Calculated properties

With r²SCAN+rVV10, we obtain for Cu2BeSnS4 (I-4) a total magnetic moment per atom of 0.00 μ_B/atom. With r2SCAN, we obtain for the (011) surface of NaZnGe (P21/c) a surface energy of 0.57 J/m^2. With r2SCAN, we obtain for BiInO<sub>4</sub> (#65) a shear modulus μ of 65 GPa and a Young modulus of 172 GPa. Measurements on GdCuAl (P-62m) find a saturation moment per atom of 2.33 μB (Fe2P type, printed per rare-earth atom). Calculations on GdCuAl (P-62m) with r2SCAN yield a largest atomic magnetic moment of 7.19 μB, a saturation magnetisation μ_0M_s of 1.55 T, a Fermi-level spin polarization magnitude of 4 % and a lowest energy among non-FM spin configurations, referenced to FM of 13 meV per magnetic atom. With r2SCAN, we obtain for KNb3O8 (Cmcm) a volumetric mass density of 4.08 g/cm^3, an E<sub>hull</sub> (compound itself excluded from the hull) of 4 meV/atom and a cohesive energy of the solid of 6.42 eV/atom. With r2SCAN, we obtain for Ru2Ir3 (C2/c) a volumetric mass density of 18.57 g/cm^3, an E<sub>hull</sub> (compound itself excluded from the hull) of 17 meV/atom, a cohesive energy of the solid of 6.82 eV/atom and an electronic density of states at the Fermi level N(E<sub>F</sub>) of 0.92 per eV per atom. With r2SCAN, we obtain for AgMg<sub>2</sub>InS<sub>4</sub> (#31) a volumetric mass density of 3.51 g/cm^3, an E<sub>hull</sub> (compound itself excluded from the hull) of 14 meV/atom and a cohesive energy of the solid of 3.68 eV/atom. Calculations on PZT 20/80 (#35) with HSE06 yield a theoretical band gap of 3.32 eV.